Computed values

K<sub>2</sub>S<sub>2</sub> (P-62m) / r2SCAN meta-GGA / n<sub>o</sub> 1.655 / refractive index n<sub>c</sub> (E ∥ c) 1.880
koechlinite (Bi<sub>2</sub>MoO<sub>6</sub>) / r2SCAN meta-GGA / index of refraction for a-polarized light 2.426 / n (E ∥ b) 2.454 / refractive index n<sub>c</sub> (E ∥ c) 2.358
MgHg<sub>2</sub>Se<sub>2</sub>S (Cmc2<sub>1</sub>) / r2SCAN meta-GGA / index of refraction for a-polarized light 2.697 / n (E ∥ b) 2.690 / refractive index n<sub>c</sub> (E ∥ c) 2.689
tetragonal Zr2Pt2AlBi (I-42d, No. 122) / r2SCAN meta-GGA / n<sub>o</sub> 4.156 / refractive index n<sub>c</sub> (E ∥ c) 4.177